{"formula": "C (310) surface", "sg": "No. 227", "case": "18.0 Å slab, relaxed in the 1×1 cell, a cut that shares one atomic plane's atoms between the two sides", "xc": "r2SCAN", "remark": "may be a surface state", "depth of the highest filled level below the vacuum level [eV]": 5.44}
{"formula": "BaO3Ti (001) surface", "sg": "No. 99", "case": "tetragonal perovskite structure, 16.5 Å slab, with a stepped cut in a cell of 7.94 × 7.94 Å", "xc": "r2SCAN", "remark": "in r2SCAN the structure is unstable, or nearly so, even before it's strained; may depend on the slab's thickness; may be a surface state", "depth of the highest filled level below the vacuum level (the lower of its 2 distinct values) [eV]": 2.67, "depth of the highest filled level below the vacuum level (the higher of its 2 distinct values) [eV]": 3.78}